First-principles data

Formula; System; Theory; Remark; Result
clean (111) surface of copper; "reaction [C5H7O2]* + Ru(PhEt)(Et-chd) → [C5H7O2]Ru(PhEt)* + Et-chd (Ru(PhEt)(Et-chd) = (1-ethyl-1,4-cyclohexadiene)(ethylbenzene)ruthenium) at a full inhibitor layer of acetylacetone (enol) (bound by Hacac → C5H7O2* + ½ H2; 2.7 per nm²), A = 1.48 nm² per cell"; optB88-vdW//r2SCAN+rVV10; "not checked against measurements; from a constrained structure, not a true saddle; the true top may be higher"; "transition-state energy (relative to the separated reactants) 0.66 eV; activation barrier (from the adsorbed state) 1.62 eV"
amorphous SiO2 with 4.1 OH/nm²; "reaction O-[C3H9Si]* + Si(NCO)4 → O-Si(NCO)3* + [C3H9Si]NCO at a full inhibitor layer of (dimethylamino)trimethylsilane (bound by SiMe3(NMe2) + H* → SiC3H9* + C2H7N; 2.8 per nm²), less one molecule per cell,, A = 1.45 nm² per cell"; rev-vdW-DF2//r2SCAN+rVV10; "not checked against measurements; one patch of a glass that a learned potential made; the slab has a lower form"; "transition-state energy (relative to the separated reactants) 1.74 eV; activation barrier (from the adsorbed state) 2.48 eV; reaction energy (from the separated reactants to the adsorbed products) -0.27 eV; reaction energy (from the separated reactants to the separated products) 0.00 eV"
clean (0001) surface of ruthenium; "reaction CCTBA → C12H9Co2O6* + H* (by C-H scission; CCTBA = dicobalt hexacarbonyl tert-butylacetylene) at a full inhibitor layer of butanethiol (bound by BuSH → C4H9S* + ½ H2; 5.7 per nm²), A = 1.57 nm² per cell"; r2SCAN+rVV10; "not checked against measurements; a surface atom is drawn up, over an unknown barrier; from a constrained structure, not a true saddle"; "transition-state energy (relative to the separated reactants) 5.71 eV; activation barrier (from the adsorbed state) 6.38 eV; shift of the transition-state energy by the inhibitor (inhibited less uninhibited surface, each at its best site) 12.74 eV"
amorphous HfO2 with 6.7 OH per nm²; "reaction Hf(NMe2)4 → HfC8H24N4(H)* (in which the surface's O-H bond parts, with what it took from the surface in brackets; Hf(NMe2)4 = tetrakis(dimethylamido)hafnium) at a full inhibitor layer of (dimethylamino)dimethyl(3,3,3-trifluoropropyl)silane (bound by SiMe2(C2H4CF3)(NMe2) + H* → SiC5H10F3* + C2H7N; 1.7 per nm²), 1.19 nm² cell"; r2SCAN+rVV10; "not checked against measurements; one patch of a glass that a learned potential made"; "transition-state energy (relative to the separated reactants) -0.19 eV; activation barrier (from the adsorbed state) 0.61 eV"
clean (110) surface of tungsten; "reaction MoO2Br2 → MoO2Br* + Br* at a full inhibitor layer of (dimethylamino)trimethylsilane (bound by SiMe3(NMe2) → SiC5H14N* + ½ H2; 2.0 per nm²), less one molecule per cell,, A = 1.48 nm² per cell"; optB88-vdW//r2SCAN+rVV10; not checked against measurements; "transition-state energy (relative to the separated reactants) -4.77 eV; shift of the transition-state energy by the inhibitor (inhibited less uninhibited surface, each at its best site) 0.20 eV; reaction energy (from the separated reactants to the adsorbed products) -5.08 eV"
bare TiN(100); "reaction [C6H5O3P]H* + MoCl5 → [C6H5O3P]MoCl4* + HCl at a full inhibitor layer of phenylphosphonic acid (bound by PhPO3H2 → PC6H6O3* + ½ H2; 4.5 per nm²), 1.78 nm² cell"; optB88-vdW//r2SCAN+rVV10; "not checked against measurements; from a constrained structure, not a true saddle"; transition-state energy (relative to the separated reactants) 1.81 eV
Si(100)-(2×1), with one NH2 and one H on each dimer, and every NH2 on the same side of the row; reaction N-H* + Hf(MeCp)2Me(OMe) → N-Hf(MeCp)2(OMe)* + CH4 (Hf(MeCp)2Me(OMe) = methoxo(methyl)bis(methylcyclopentadienyl)hafnium), 1.18 nm² cell; HSE06-D3(BJ)//r2SCAN+rVV10; r2SCAN+rVV10 missed its lab check on barriers; transition-state energy (relative to the separated reactants) 0.21 eV
bare cubic TaN(100), distorted; "reaction Hf(NMe2)4 → C8H23HfN4* + H* (by C-H scission, with the H going to the surface's N; Hf(NMe2)4 = tetrakis(dimethylamido)hafnium), 1.54 nm² cell"; r2SCAN+rVV10; "this method missed its lab check on barriers; the ideal slab's distortion is peculiar to this cell"; transition-state energy (relative to the separated reactants) -2.91 eV
bare amorphous Al2O3 surface; "reaction [C6H6N]* + HfCl4 → Cl* + [C6H6N]HfCl3 at a full inhibitor layer of aniline (bound by aniline → C6H6N* + H*; 2.7 per nm²), A = 1.11 nm² per cell"; ωB97M-V//r2SCAN+rVV10; "not checked against measurements; from a constrained structure, not a true saddle; one patch of a glass that a learned potential made; the products lie above the transition state"; transition-state energy (relative to the separated reactants) -0.76 eV
NH2/NH-terminated amorphous Si3N4 (4.3 NH2/nm², 4.3 NH/nm²); "reaction Ru(tmm)(CO)3 → Ru(tmm)(CO)2* + CO (Ru(tmm)(CO)3 = tricarbonyl(trimethylenemethane)ruthenium) at a full inhibitor layer of pinacolborane (bound by HBpin + H* → BC6H12O2* + H2; 1.7 per nm²), less one molecule per cell,, A = 1.16 nm² per cell"; ωB97M-V//r2SCAN+rVV10; "not checked against measurements; an unconfirmed saddle; its edge-sharing tetrahedra may be unusually reactive; one patch of a glass that a learned potential made; the slab has a lower form"; "transition-state energy (relative to the separated reactants) 0.82 eV; activation barrier (from the adsorbed state) 1.72 eV; shift of the transition-state energy by the inhibitor (inhibited less uninhibited surface, each at its best site) -0.03 eV"